DFT results

Task: estimate the r²SCAN+rVV10 result for the (001) facet of Sn$_3$(SO$_4$)$_2$(SeO$_4$)$_4$ in P-1.
Answer: ionization potential (semilocal DFT) 9.60 eV and χ (semilocal DFT) 6.53 eV

Task: estimate the r²SCAN+rVV10 result for the (0001) facet of Ga$_3$W$_2$S$_7$ in P-6 (against: water).
Answer: ionization potential (semilocal DFT) 5.47 eV and χ (semilocal DFT) 3.94 eV

Q: What does r²SCAN+rVV10 give for the (001) surface of NaBaBi(BO3)2 in P-1 (against: Si)?
A: The ionization potential (semilocal DFT) is 4.68 eV and the χ (semilocal DFT) is 0.74 eV.

Q: What does r²SCAN+rVV10 give for the (010) facet of Ba$_2$CdO$_3$ in Imm2?
A: The ionization potential (semilocal DFT) is 2.88 eV and the χ (semilocal DFT) is 1.41 eV.

Q: What does r²SCAN+rVV10 give for the (0001) surface of CsGa(SO4)2 in P-3?
A: The ionization potential (semilocal DFT) is 5.50 eV and the χ (semilocal DFT) is -0.34 eV.

Task: estimate the r²SCAN+rVV10 result for the (100) facet of NaMo$_2$O$_4$F$_5$ in Ama2.
Answer: ionization potential (semilocal DFT) 9.24 eV and χ (semilocal DFT) 5.91 eV

Task: estimate the r²SCAN result for the (001) facet of Sr$_3$ONF in Pnma.
Answer: ionization potential (semilocal DFT) 2.68 eV and χ (semilocal DFT) 0.49 eV

Task: estimate the r²SCAN+rVV10 result for the (0001) facet of Hg$_2$(BF$_4$)F$_3$ in R-3m (remark: the crystal distorts in a learned potential).
Answer: ionization potential (semilocal DFT) 9.39 eV and χ (semilocal DFT) 7.58 eV

Q: What does r²SCAN+U+rVV10 give for the (001) facet of TiWO$_2$(PO$_4$)$_2$ in P4/n?
A: The ionization potential (semilocal DFT) is 8.72 eV and the χ (semilocal DFT) is 5.36 eV.

Task: estimate the r²SCAN+rVV10 result for the (100) facet of SrSeO$_3$ (strontium selenite) in Pnma.
Answer: ionization potential (semilocal DFT) 5.90 eV and χ (semilocal DFT) 1.54 eV

Task: estimate the r²SCAN+rVV10 result for the (102) surface of PbF3 in P42/m.
Answer: ionization potential (semilocal DFT) 8.52 eV and χ (semilocal DFT) 5.84 eV

Task: estimate the r²SCAN+rVV10 result for the (0001) facet of PbCd$_7$Cl$_{12}$F$_6$ in P312.
Answer: ionization potential (semilocal DFT) 8.35 eV and χ (semilocal DFT) 6.06 eV

Task: estimate the r²SCAN+rVV10 result for the (0001) facet of InAlTeO$_6$ in P312 (remark: about 0.7 eV less on a face of like energy).
Answer: ionization potential (semilocal DFT) 8.14 eV and χ (semilocal DFT) 5.37 eV

Task: estimate the r²SCAN+rVV10 result for the (110) facet of Sr$_3$WN$_4$ in Pmn2$_1$ (remark: about 0.5 eV more on a face of like energy).
Answer: ionization potential (semilocal DFT) 2.26 eV and χ (semilocal DFT) -0.16 eV

Task: estimate the r²SCAN+rVV10 result for the (10-1) facet of Cs$_6$Sb$_2$Se$_7$ in P2$_1$/m (remark: about 0.6 eV less on a face of like energy).
Answer: ionization potential (semilocal DFT) 4.37 eV and χ (semilocal DFT) 2.76 eV

Q: What does r²SCAN+rVV10 give for the (0001) facet of Cd$_3$(OH)$_2$Cl$_4$ in R-3m?
A: The ionization potential (semilocal DFT) is 8.42 eV and the χ (semilocal DFT) is 7.28 eV.